First-principles data

ordered CdSe0.25S0.75 (space group P-43m) by GGA-PBEsol -> bulk modulus B0 59 GPa
CdCl2 (cadmium(II) chloride) (space group P-4m2), In-on-Cd substitution, 1 out of 8 by PET-OMat-S+D3(BJ) (machine-learned potential) (remark: doubtful: it relaxed to a cell whose proportions differ from the given one's by over 8%) -> substitution energy 0.87 eV